Computed values

When atomic H adsorbed on TiN(111), with a full layer of F in the places of the next N (1.08/nm² coverage) is calculated with r2SCAN+rVV10 (remark: an idealized termination; a bond of the surface opens), the shortest bond from adsorbate H to surface Ti is 1.77 Å.